Calculated properties

A Ga atom (neighbours O at 1.84, 1.86, 1.87 and 1.88 Å; nearest metal Zn at 2.97 Å; 4.47 Å from the defect) at an O vacancy (charge +1; the missing O was bonded to 1 Ga and 2 Zn; nearest metals Ga at 1.6 Å, Zn at 2.0 Å, Zn at 2.4 Å, Ga at 2.7 Å and Ga at 2.7 Å) in non-crystalline InGaZnO4 formed by cooling at 270 kelvin per picosecond was studied in r²SCAN (remark: not checked against measurements; a learned potential made the glass; this method's Ga and In couplings were 30 to 70% too small in two measured radicals; the isotropic part lacks core polarization; this form is never the stable one in HSE06), where its isotropic hyperfine coupling a_iso of gallium-69 equals 86.1 MHz, its principal hyperfine parameter A_ii(⁶⁹Ga), smallest by absolute value equals 82.8 MHz, its ⁶⁹Ga HFC tensor principal value of intermediate magnitude equals 83.4 MHz and its principal ⁶⁹Ga hyperfine coupling constant of largest magnitude equals 92.1 MHz.
Within HSE06 on r²SCAN geometries, a Ga atom (neighbours O at 1.85, 1.86, 1.88 and 1.90 Å; nearest metal Ga at 2.85 Å; 1.86 Å from the defect) at an O vacancy (charge +1; the missing O was bonded to 3 Ga; nearest metals Ga at 1.7 Å, Ga at 1.9 Å, Ga at 2.0 Å, Ga at 3.1 Å and Ga at 3.4 Å) in Ga2O3 with an amorphous structure (remark: not checked against measurements; a learned potential made the glass; this method's Ga and In couplings were 30 to 70% too small in two measured radicals; the isotropic part lacks core polarization; this form is never the stable one in HSE06) is found to have an isotropic hyperfine coupling a_iso of gallium-69 of 238 MHz, a principal hyperfine parameter A_ii(⁶⁹Ga), smallest by absolute value of 226 MHz, a ⁶⁹Ga HFC tensor principal value of intermediate magnitude of 227 MHz and a principal ⁶⁹Ga hyperfine coupling constant of largest magnitude of 260 MHz.